Simulation summary

| formula | space group | system | functional | remark | result |
|---|---|---|---|---|---|
| formation of MoCl4* and O* from MoOCl4* on the Mo/N-terminated β-Mo2N(001) slab | - | - | optB88-vdW//rev-vdW-DF2 | the same calculation in rev-vdW-DF2 missed its lab check; it probably has a faster way to split | forward activation barrier from the adsorbed reactant 1.40 eV; transition-state energy relative to the gas-phase reactant -4.91 eV |
| oxygen vacancy in amorphous indium–zinc oxide (In:Zn atomic ratio 1:1) | - | average over 6 sites, each O site surrounded by 1 In + 3 Zn | HSE06 | a learned potential made the glass; not checked against measurements; the RPA puts such levels lower in energy; leaves out sites that trap nothing; some of its traps are shallow in r2SCAN, and may ionise in a larger cell | transition level (+2/0) below E_c -0.52 eV; energy separation E_C − E_T for the +2/0 transition, each charge state having made any downhill hop -0.74 eV; E_CBM − E(+2/0) with both charge states at the same site -0.29 eV |
| bare (0001) face of ruthenium | - | reaction Hf(NMe2)4 → C8H23HfN4* + H* (by C-H scission; Hf(NMe2)4 = tetrakis(dimethylamido)hafnium) at a full inhibitor layer of chlorotrimethylsilane (bound by SiMe3Cl → SiC3H8Cl* + ½ H2; 1.9 per nm²), lateral cell area: 1.57 nm² | rev-vdW-DF2//r²SCAN+rVV10 | not checked against measurements; an unconfirmed saddle; other bonds change too; the inhibitors move aside, over an unknown barrier | transition-state energy relative to the separated reactants -1.37 eV; TS energy on the inhibited surface relative to that on the uninhibited surface, each at its best site 1.46 eV |
| wurtzite gallium(III) nitride | P6_3mc | carbon-for-nitrogen substitution (C_N) | r²SCAN with HSE06 band edges | this method missed its lab check | max. stable charge state q 0.00 e; lower end of the stable charge-state range -1 e |
| amorphous InGaZnO4 with a low mass density of 5.53 g cm⁻³ | - | O atom (bonded to 1 In, 1 Ga and 2 Zn at 1.86 to 2.31 Å), no defects, quench #2 | r²SCAN with semicore states | such values missed their lab check; a learned potential made the glass | C_Q(¹⁷O) 3.65 MHz |
| amorphous HfO2 surface with an OH density of 6.7 nm⁻² | - | reaction O-H* + HfCp(NMe2)3 → O-Hf(C5H5)(NMe2)2* + HNMe2 (HfCp(NMe2)3 = (cyclopentadienyl)tris(dimethylamido)hafnium) at a full inhibitor layer of ethanethiol (bound by EtSH + OH* → C2H5S* + H2O; 3.3 per nm²), less one molecule per cell,, lateral cell area: 1.19 nm² | ωB97M-V//r²SCAN+rVV10 | not checked against measurements; one patch of a glass that a learned potential made | energy of the separated products relative to the separated reactants -1.35 eV |
| a 5-layer stack of MoS2 in AbA BaB AcA BaB AbA stacking | - | sites lettered from the bottom, anions in capitals | rev-vdW-DF2 with spin-orbit coupling | not checked against measurements | vacuum-aligned VBM at Γ (upper-side vacuum) -5.500 eV; layer-resolved VBM weight (layer 1, numbered bottom to top) 4 %; layer-resolved VBM weight (layer 2, numbered bottom to top) 24 %; layer-resolved VBM weight (layer 3, numbered bottom to top) 45 %; layer-resolved VBM weight (layer 4, numbered bottom to top) 24 %; layer-resolved VBM weight (layer 5, numbered bottom to top) 4 % |
| cleavage of the Si–H bond in the Si(GeH3)F2–H cluster model of SiGe by OH⁻ in aqueous solution | - | 3 additional explicit H₂O, etchant at 1 mol L⁻¹, associative reaction path | r²SCAN-D4/SMD//B3LYP-D4 | this method missed its lab check; another path, with a much lower barrier, may be taken instead | effective activation Gibbs energy at 25 °C (maximum rise above the lowest preceding minimum, reactants included) 62.1 kJ mol⁻¹; decadic logarithm of the Eyring–Polanyi rate per bond in s⁻¹ at 25 °C with etchant at 1 mol dm⁻³ 1.9 |
| Al(CH2CHCH2)(CH3)2* → Al(CH3)2* + CH2CHCH2* on Al/Co-terminated CoAl(110) | - | - | harmonic transition-state theory on r²SCAN+rVV10//rev-vdW-DF2 | the same calculation in rev-vdW-DF2 missed its lab check on barriers; only an estimate, as no saddle converged; the slab's lower magnetic state isn't used | common logarithm of the rate constant of the back reaction in s⁻¹ per site, at 300 °C and unit coverages 11.6; log10 of the fraction of gas-phase collisions with the surface that lead to reaction at 300 °C 0.0 |
| aqueous cleavage of the Sn-O bond of Sn(OH)3-OZn(OH)(H2O)2 (a cluster model of an oxide of In, Ga, Zn or Sn, such as IGZO or ITO) by HCl | - | route starting with metal binding of the new group, in 1 M pre-associated etchant with 3 extra explicit solvent waters | PBE0-D3(BJ)/SMD//B3LYP-D4 | this method missed its lab check; the change with temperature is unreliable; the metal has fewer neighbors than in many solids, so may react far more easily than its film; the metal may hold too few waters; ωB97M-V's barriers on metals are below measured ones; forms with a further bridge, which can be much lower, were left out | log10 of the per-bond transition state theory rate in s⁻¹ at 80 °C with 1 M preformed etchant complex 4.1 |
| conversion of adsorbed RhCl(PF3)2 and adsorbed aluminum into adsorbed Rh(PF3)2 and adsorbed AlCl on Rh(111) | - | - | harmonic transition-state theory on RPBE//rev-vdW-DF2 | a lower minimum than the products' lies just after the saddle | common logarithm of the rate constant of the back reaction in s⁻¹ per site, at 300 °C and unit coverages 0.6 |
| surface reaction CH3CC(ads) → CH2CC(ads) + H(ads) on ScSi(010) with mixed Sc/Si termination (c < a < b) | - | - | r²SCAN+rVV10//rev-vdW-DF2 | not checked against measurements | reaction energy for separately adsorbed reactants and products -0.21 eV |
| Ru2Al3 | I4/mmm | V_Al–O complex, the lowest of the inequivalent Al sites, O next to 4 Al and 1 Ru, one Ru atom moved from its own site to a site of Al | PBEsol on rescaled r²SCAN geometries | not checked against measurements | binding energy of interstitial oxygen to the vacancy excluding ZPE (positive for attraction) 1.22 eV; E_b(O–vacancy) for interstitial O (positive = bound, incl. r²SCAN ZPE) 1.24 eV |
| Ga2O3 (amorphous) | - | Ga atom (bonded to 4 O; 3.60 Å from the defect) at interstitial H (charge -1; as H on metal; nearest metals Ga at 1.6 Å, Ga at 2.8 Å, Ga at 2.9 Å, Ga at 3.0 Å and Ga at 3.2 Å) | LAK on r²SCAN geometries | such values missed their lab check; a learned potential made the glass; usually not the lowest form at this charge | ⁷¹Ga NMR quadrupolar coupling parameter C_Q 5.6 MHz |
| Sr2Pd | Pnma | r2SCAN-relaxed structure, b < a < c | r²SCAN + spin-orbit coupling + Boltzmann transport with a constant mean free path | not checked against measurements | three-axis average of the transverse orbital MR at a field-mean free path product of 100 T nm 3.2 %; three-axis average of the transverse orbital MR at a field-mean free path product of 1000 T nm 110 %; longitudinal orbital MR ratio [ρ(B) − ρ(0)]/ρ(0) at Bℓ = 100 T nm, three-axis mean 0.60 %; longitudinal orbital MR ratio [ρ(B) − ρ(0)]/ρ(0) at Bℓ = 1000 T nm, three-axis mean 9.1 % |
| 4H-silicon carbide | P6_3mc | hydrogen–nitrogen complex (H_i–N_i), 4H polytype, charge +1, Cs symmetry, atom: the defect's N, with 1 C and 2 Si as neighbours | r2SCAN | - | Einstein frequency along the stiffest axis (all other atoms fixed) 1070 cm^-1; Einstein-oscillator wavenumber ν̃_E for one atom vibrating along its second-stiffest axis in an otherwise rigid lattice 827 cm^-1; single-atom vibrational frequency in the softest direction with all other atoms frozen 356 cm^-1 |
| reaction of the OH⁻ anion with Si(OSiH3)2Cl–OSiH3 (model compound for SiO2) that cleaves the Si–O linkage in water | - | 3 additional explicit H₂O, etchant at 1 mol L⁻¹, associative reaction path | ωB97M-V/SMD//B3LYP-D4 | this method missed its lab check | gas-phase electronic energy term in the Gibbs free energy barrier ΔG‡ at 25 °C -72.0 kJ mol⁻¹; implicit solvation term in ΔG‡ (25 °C) 56.5 kJ mol⁻¹; ZPE correction to the activation free energy at 25 °C 11.2 kJ mol⁻¹; finite-temperature enthalpy correction to the Gibbs free energy barrier (without ZPVE) at 25 °C -4.3 kJ mol⁻¹; ΔG‡ − ΔH‡ at 25 °C (entropic term, −TΔS‡) 68.2 kJ mol⁻¹ |
| the aqueous equilibrium [NbO(O2)2(H2O)2]⁻ + H2O2 ⇌ [Nb(O2)3(H2O)]⁻ + 2 H2O | - | ligand, in any protonation state: peroxide | PBE0-D3(BJ)/SMD//B3LYP-D4 with no outer waters | not checked against measurements, and ωB97M-V/SMD's mean absolute error on binding constants is 8.1 log units | log10 equilibrium constant (25 °C) 5.3 |
| diamond cubic silicon | Fd-3m | manganese on a lattice site (Mn_Si), charge 0, spin 3/2, about C3v symmetry, nucleus: Si with 4 Si at 2.34 to 2.36 Å, 5.92 Å from the atom with the most spin, mean of 3 alike | r²SCAN on HSE06 geometries | may be spin-contaminated | ∫(ρ↑ − ρ↓) dV over the atom's Voronoi cell 0.010 electrons |
| bond scission of adsorbed AlHCl2 that gives AlHCl* and Cl* on tungsten (110) | - | - | harmonic transition-state theory on r²SCAN+rVV10//rev-vdW-DF2 | the same calculation in rev-vdW-DF2 missed its lab check on barriers | log10 of the forward rate constant in s⁻¹ at 200 °C 12.5; log10 of the forward rate constant in s⁻¹ at 300 °C 12.5; log10 of the forward rate constant in s⁻¹ at 400 °C 12.5; common logarithm of the rate constant of the back reaction in s⁻¹ per site, at 300 °C and unit coverages 8.8; log10 of the fraction of gas-phase collisions with the surface that lead to reaction at 300 °C 0.0 |
| Tm-substituted polar orthorhombic Hf0.5Zr0.5O2 with Tm on 18.8% of cation sites and 4.69% of the O sites vacant to compensate it | - | 0 GPa, Hf13Zr13Tm6O61 quasirandom supercell, single configuration | r²SCAN+rVV10 | the polar phase is strongly distorted | average Bader charge of Tm 2.22 e; average Bader charge of Hf 2.72 e; average Bader charge of Zr 2.68 e; average Bader charge of O -1.37 e |
| H-covered In0.25Ga0.75N(0001) surface | - | reaction Mg(C5H5)2(g) + H* → MgC5H5* + C5H6(g) (exchange with a surface group; the molecule's C atom bonds to the surface group's H atom, and the rest of the molecule stays on the surface) at a surface Ga atom, 75% H coverage of the top-layer atoms, lateral cell area 1.11 nm² | HSE06-D3(BJ)//r²SCAN+rVV10 | not checked against measurements; one random arrangement of the alloy | adsorption energy before reaction (negative if bound) -1.16 eV; overall reaction energy, from separated reactants to separated products 0.37 eV; reaction energy to the adsorbed product state, referenced to the separated reactants, before desorption -0.60 eV; desorption energy of the gas-phase product 0.96 eV |
| Si(001) 2×1 surface, H-terminated away from the reaction site, with one P atom immediately beneath the site | - | reaction SiHCl3(g) → SiHCl2* + Cl* (dissociative adsorption) at the two atoms of one dimer (bare Si and bare Si), 2.36 nm² slab cell | transition-state theory on r²SCAN+rVV10 | this method missed its lab check on barriers | log10 of the rate constant in s⁻¹ from the adsorbed state at 800 °C 10.2; log10 of the rate constant in s⁻¹ from the adsorbed state at 1000 °C 10.4 |
| Al(111) with one top-layer Al atom replaced by Si | - | - | rev-vdW-DF2 | - | height of the silicon atom over the uppermost atoms of the pristine surface -0.22 angstrom; Si displacement from the ideal lattice site 0.22 angstrom; closest silicon–aluminum contact distance 2.74 angstrom; net charge on silicon (Bader partitioning) -1.18 e; largest atomic displacement in the host lattice 0.04 angstrom |
| Si0.5Ge0.5(100)-(2×1), with one F on each dimer atom | - | etch step (*Ge)SiF3 + F(g) → *Ge• + SiF4(g) (F• breaking the last Si-Ge back bond, from the Si side; once the site has reacted with 2 F2), at a site where one Si atom starts bonded to F at 1.56, F at 1.59, F at 1.59, Ge at 2.36 Å, 1.22 nm² cell | RPBE//r²SCAN+rVV10 | not checked against measurements; one random arrangement of the alloy | net reaction energy including product desorption, relative to the separated reactants -5.10 eV |
| wet-etch step in which aqueous NH3 breaks the Si-H bond of Si(OSiH3)3-H (cluster model for native oxide on silicon) | - | 3 additional explicit H₂O, etchant at 1 mol L⁻¹, associative reaction path | ωB97M-V/SMD//B3LYP-D4 | this method missed its lab check | gas-phase electronic energy term in the Gibbs free energy barrier ΔG‡ at 25 °C 58.4 kJ mol⁻¹; implicit solvation term in ΔG‡ (25 °C) -6.5 kJ mol⁻¹; ZPE correction to the activation free energy at 25 °C 9.7 kJ mol⁻¹; finite-temperature enthalpy correction to the Gibbs free energy barrier (without ZPVE) at 25 °C -10.5 kJ mol⁻¹; ΔG‡ − ΔH‡ at 25 °C (entropic term, −TΔS‡) 81.9 kJ mol⁻¹ |
| gas-phase EI fragmentation pathway VOBr3 + e⁻ → VBr3 + O⁺ + 2e⁻ | - | - | ωB97M-V//ωB97X-D3(BJ) | not checked against measurements; unsure, as CCSD(T) disagrees; the double hybrid and the other functionals disagree | 0 K thermochemical threshold energy 18.88 eV |
| gaseous RhCl2(NH2) | - | name: amidodichlororhodium | ωB97X-D3(BJ) | a ground state's spin is unsure | ZPE 0.776 eV; harmonic wavenumber of the lowest-frequency vibration 62 cm^-1; highest ν_harm 3642 cm^-1 |
| single Ga atom on freestanding 1H-TaS2 monolayer with one S vacancy in the top S layer | - | adsorbed from above | rev-vdW-DF2 | - | Bader partial charge of gallium 0.61 e; Hirshfeld spin moment of Ga 0.00 Bohr magnetons; total spin moment M_tot 0 Bohr magnetons; closest Ga–S distance 2.67 angstrom; closest Ga–Ta distance 3.48 angstrom |
| gas-phase reaction RhCp(C4H6) → Rh(C4H6) + Cp | - | C4H6: butadiene | PBE0-D3(BJ) | not checked against measurements | reaction enthalpy for bond cleavage at 298 K 427.1 kJ mol⁻¹; reaction entropy at 298 K and 1 bar 221 J/(mol K) |
| Al(C2H5)3I* fragmentation step giving Al(C2H5)2I* + C2H5* on a θ-CuAl2(001) slab terminated by Al | - | - | rev-vdW-DF2 | the saddle is mainly another motion than the bond's breaking | breaking Al-C bond distance at the TS 3.27 angstrom; ν‡ (magnitude of the imaginary frequency, fixed slab) 44 cm^-1; net charge on the adsorbate at the saddle point (Bader partitioning) -0.87 e; ZPVE correction to the forward barrier height 0.00 eV |
| hafnium disilicide | Cmcm | substitutional Si on the Hf sublattice paired with a single Hf vacancy | PBEsol | the same calculation in r2SCAN missed its lab check on diffusion in compounds | effective defect formation energy in the stoichiometric compound at 300 °C 2.50 eV |